DFT results

At the r2SCAN on HSE06 geometries level, Zr on Hf's site next to interstitial N in monoclinic HfO2 (P21/c) (charge 0, spin 1/2, about C1 symmetry, nucleus: O with 1 Zr at 2.05 Å and 2 Hf at 2.06 to 2.10 Å, 3.67 Å from the atom with the most spin) (remark: this charge is never the stable one) shows a quadrupole coupling eQVzz/h of ¹⁷O of -0.79 MHz and a net spin on the atom (in its Voronoi cell) of 0.010 electrons.